DFT results

| crystal | symmetry | case | theory | remark | result |
|---|---|---|---|---|---|
| Al₃GaAs₄ | P-43m | (111) plane strained biaxially by +4.5% | DFT (r2SCAN) | doubtful: it includes the strain energy of another functional's geometry | total energy per atom referenced to zero strain 68.00 meV per atom |
| In₃V₃N₈ | P-6 | (0001) plane strained biaxially by -1.6% | DFT-PBE | - | total energy per atom referenced to zero strain 4.688 meV per atom; half-trace of the in-plane stress tensor (compression negative) -2.880 GPa |
| lead metavanadate (PbV₂O₆) | C2/m | (001) plane strained biaxially by +1.5% | rev-vdW-DF2 | - | total energy per atom referenced to zero strain 2.289 meV per atom; half-trace of the in-plane stress tensor (compression negative) 1.991 GPa |
| Hg₃Bi₂S₂Cl₈ | C2/m | -3% biaxial strain parallel to (001), zero out-of-plane strain | PBE+D3(BJ) | - | total energy per atom referenced to zero strain 12.00 meV per atom; half-trace of the in-plane stress tensor (compression negative) -2.565 GPa |
| W₆Mo | Fmmm | (010) plane strained biaxially by +2% | PET-OMat-S (machine-learned potential) | - | total energy per atom referenced to zero strain 18.80 meV per atom; half-trace of the in-plane stress tensor (compression negative) 9.008 GPa |
| zinc blende indium bismuthide | - | +3% biaxial strain parallel to (110), zero out-of-plane strain | PET-OMat-S (machine-learned potential) | - | total energy per atom referenced to zero strain 14.14 meV per atom; half-trace of the in-plane stress tensor (compression negative) 1.832 GPa |
| Co₃Sn₂S₂ | R-3m | (10-10) plane strained biaxially by +4.5% | MACE-MPA-0 (machine-learned potential) | - | total energy per atom referenced to zero strain 33.12 meV per atom; half-trace of the in-plane stress tensor (compression negative) 6.666 GPa |
| Sc2InAlN4 | Cmmm | +2% uniaxial strain along [100], other dimensions held | MACE-MPA-0 (machine-learned potential) | - | total energy per atom referenced to zero strain 5.420 meV per atom; tension-positive uniaxial stress 7.564 GPa |
| IrMoO₅ | Amm2 | (001) plane strained biaxially by +0.8% | DFT-PBEsol | doubtful | total energy per atom referenced to zero strain 2.659 meV per atom |
| InGaP₂ | P3m1 | +4.5% biaxial strain parallel to (0001), zero out-of-plane strain | GFN1-xTB (tight binding) | - | total energy per atom referenced to zero strain 43.88 meV per atom; half-trace of the in-plane stress tensor (compression negative) 5.853 GPa |
| TaW | Cmmm | uniaxial strain ε = +1% along [010] | SevenNet-0 (machine-learned potential) | - | total energy per atom referenced to zero strain 0.808 meV per atom; tension-positive uniaxial stress 1.509 GPa |
| YNb₃C₃ | P-6m2 | (0001) plane strained biaxially by +1.5% | PET-OMAD-S (machine-learned potential) | doubtful: it relaxed to a cell whose proportions differ from the given one's by over 8% | total energy per atom referenced to zero strain 0.846 meV per atom; half-trace of the in-plane stress tensor (compression negative) 1.415 GPa |
| Ge₅Si₁₁ | Pm | (010) plane strained biaxially by +2% | DFT-PBE | - | total energy per atom referenced to zero strain 9.340 meV per atom; half-trace of the in-plane stress tensor (compression negative) 3.525 GPa |
| Ba3SrNb2O9 | P-3m1 | +1.5% biaxial strain in the (0001) plane | DFT-PBE | - | total energy per atom referenced to zero strain 3.807 meV per atom; half-trace of the in-plane stress tensor (compression negative) 2.609 GPa |
| rhombohedral Bi | R-3m | -3% uniaxial strain along [1-100] | DFT-PBEsol | - | total energy per atom referenced to zero strain 5.392 meV per atom; tension-positive uniaxial stress -1.514 GPa |
| MgZnO₂ | R-3m | uniaxial strain ε = +2% along [1-100] | DFT-PBEsol | - | total energy per atom referenced to zero strain 2.628 meV per atom; tension-positive uniaxial stress 4.575 GPa |
| lithium metagermanate (Li₂GeO₃) | Cmc2₁ | +1% biaxial strain parallel to (010), zero out-of-plane strain | PET-OMat-S+D3(BJ) (machine-learned potential) | - | total energy per atom referenced to zero strain 1.194 meV per atom; half-trace of the in-plane stress tensor (compression negative) 1.778 GPa |
| Tl₃AsSe₂S | Cm | (001) plane strained biaxially by +1.5% | DFT-PBEsol | - | total energy per atom referenced to zero strain 0.953 meV per atom; half-trace of the in-plane stress tensor (compression negative) 0.374 GPa |
| PbCaTi2O6 | R3m | -3% biaxial strain in the (0001) plane, other dimensions held | DFT-PBEsol | - | total energy per atom referenced to zero strain 29.33 meV per atom; half-trace of the in-plane stress tensor (compression negative) -13.69 GPa |
| B1 lithium hydride | - | -3.6% biaxial strain parallel to (111), zero out-of-plane strain | MACE-MPA-0 (machine-learned potential) | - | total energy per atom referenced to zero strain 9.023 meV per atom; half-trace of the in-plane stress tensor (compression negative) -5.693 GPa |
| Ba₂Zr₂Ti₃O₁₂ | R-3 | uniaxial strain ε = +4.5% along [11-20] | DFT-PBEsol | - | total energy per atom referenced to zero strain 14.50 meV per atom; tension-positive uniaxial stress 8.063 GPa |
| 4H-silicon carbide | - | uniaxial strain ε = +0.8% along [1-100] | CHGNet 0.3.0 (machine-learned potential) | - | total energy per atom referenced to zero strain 0.320 meV per atom; tension-positive uniaxial stress 1.154 GPa |
| Sr2ZrTiO6 | I4/m | +1.8% shear strain between [100] and [001] | rigid-ion Morse (force field) | - | total energy per atom referenced to zero strain 1.191 meV per atom; shear stress σs 1.655 GPa |
| WMoCuAl5 | P4/mmm | +3% biaxial strain in the (110) plane | EAM (force field) | - | total energy per atom referenced to zero strain 12.37 meV per atom; half-trace of the in-plane stress tensor (compression negative) 3.780 GPa |